DFT results

Compound; Symmetry; System; Theory; Remark; Calculated smallest direct gap [eV]; experiment
InGaAl2O6; R3; -; HSE06@PBE; -; 4.771; -
zinc-blende ZnS; F-43m; -3.6% biaxial strain in the (001) plane; WC; -; 2.053; unstrained ZnS (β, zincblende, F-43m): band gap = 3.84 eV
NaTlZn2F6; Pmm2; at 2.5 GPa; HSE06@PBE; -; 5.644; -
InB2N3; Cmc21; -; PBE+D4; -; 0.922; -
3C-SiC; F-43m; +0.5% biaxial strain in the (001) plane; GW (G0W0@LDA); -; 5.688; unstrained SiC (3C, F-43m): smallest direct gap = 6.0 eV (298 K)
MgZn5O6; Cm; +1.6% (001) biaxial strain; PBE; -; 1.062; -
BaH2; Pnma; -; HSE06@PBE; -; 4.453; -
Ga4Te3Se; P3m1; uniaxial [0001] strain of +2%; HSE06@PBE; -; 1.056; -
WMoO6; Amm2; -; PBE; doubtful: the gap is so narrow that the bands may be crossed or inverted; 0.951; -
CsCNSe; Pnma; -; HSE06@PBE; -; 4.870; -
Cu3PS4; Pmn21; -; PBE0; -; 3.060; -
ZrTiSn2S8; -; freestanding sheet, under an in-plane biaxial strain of +1.5%; HSEsol; -; 1.835; -
NaInS2; R-3m; -; PBEsol; -; 2.011; -
dolomite-type SrB2SnO6; R-3; -; mBJ; -; 5.683; -
CaH2; P42/mnm; -; HSEsol; -; 3.681; -
Pb2ZrTiO6; P4mm; -; HSE06; -; 3.937; -